First-principles data

RPBE on r2SCAN geometries run on AlSc (space group Pm-3m), Co impurity, rich limits set by the pure elements or spontaneous vacancies, ignoring other compounds (remark: the same calculation in r2SCAN missed its lab check; this route is in doubt) finished: equilibrium activation energy of diffusion by Al vacancies, from its most stable site (Sc-rich) = 2.65 eV, equilibrium activation energy of diffusion by Al vacancies, from its most stable site (Al-rich) = 3.78 eV